Calculated properties

Within DFT (LDA), trigonal Ag1 Ir2 Mn9 N3 (space group P-3m1, trigonal) is found to have a net spin moment of 1.65 μB per atom.